Computed values

Compound & Symmetry & Method & Result \\
\hline
monoclinic Sr$_3$GaIrO$_7$ & Cm & r²SCAN & magnetisation 0.15 T; spin polarisation at Fermi level -95 % \\
tetragonal Ti$_3$NbMn$_2$ & P4/mmm & r²SCAN & magnetisation 0.12 T; spin polarisation at Fermi level -45 % \\
trigonal MgNiCoF$_6$ & P-31c & r2SCAN+U & magnetisation 0.12 T \\
monoclinic C$_{10}$H$_8$Br$_2$CuN$_2$ & C2/c & r2SCAN+rVV10 & magnetisation 0.045 T \\